Calculated properties

## amorphous InGaZnO4, O atom (bonded to 2 In and 2 Ga; 2.55 Å from the defect) at an O vacancy holding two H (charge 0; as two H on metals; the missing O was bonded to 3 In and 1 Zn; nearest metals In at 1.8 Å, Zn at 2.0 Å, In at 2.2 Å, In at 2.6 Å and Ga at 3.5 Å)
DFT (r2SCAN) results
remark: such values missed their lab check; a learned potential made the glass; includes a lasting rearrangement of the glass
quadrupole coupling C_Q of ¹⁷O: -0.98 MHz
field-gradient asymmetry η: 0.22